DFT results

| Crystal | Symmetry | System | Method | Remark | Result | expt. |
|---|---|---|---|---|---|---|
| arsenopyrite-type RuSbTe | P21/c | - | a search for surface states (r2SCAN) | may differ on a face or cut of like energy | theoretical part of the gap that surface states fill 0.69 eV | - |
| (100)-oriented double perovskite Ba2InO6Ta surface | - | - | HSE06, as a correction to r2SCAN | from the mean of two faces 2.0 eV apart | electron affinity by HSE06 -0.06 eV; ionisation energy by HSE06 at the most stable face 5.89 eV | - |
| beta-InSe | - | - | r2SCAN | - | density 5.21 g/cm³; energy above competing phases -61 meV/atom; cohesive energy 3.14 eV/atom | density 5.55 g/cm³ (hexagonal) |
| Li3O3Sc | No. 148 | - | derived from HSE06, and from the study of self-trapping (r2SCAN, with the carrier's self-interaction removed), with any spin-orbit correction | - | theoretical band gap, with any spin-orbit shift, less the depth of the self-trapped hole's level 4.81 eV | - |
| ScGeO | P4/nmm | - | r2SCAN+rVV10 | - | density 4.77 g/cm³; energy above competing phases 83 meV/atom; cohesive energy 6.00 eV/atom; states at Fermi level 0.18 per eV per atom | - |
| GeRh3Y2 | No. 166 | - | r2SCAN | - | net magnetic moment 0.0 μB per atom | - |
| MgS3Zn2 | No. 36 | - | HSE06+D3 | - | net magnetic moment 0.0 μB per atom | - |
| PbRhTb | No. 189 | - | r2SCAN | 4f moments left out | net magnetic moment 0.0 μB per atom | - |
| zircon-type O4VY | - | neutral O-site vacancy (v_O) | r2SCAN | - | change of the net moment by a vacancy 0.00 μB | - |
| Ag2GeO3 | No. 19 | - | r2SCAN | - | energy of the cheapest swap of two unlike atoms 3.86 eV | - |
| LaNbO4 | No. 14 | - | r2SCAN | - | shear modulus 46 GPa; Young's modulus 119 GPa | - |
| GaYZr2 | No. 123 | - | r2SCAN | - | shear modulus 42 GPa; Young's modulus 108 GPa | - |